DFT results

When YSc2In2N5 in R3m, No. 160 is calculated with revPBE, the calculated bandgap is 1.28 eV.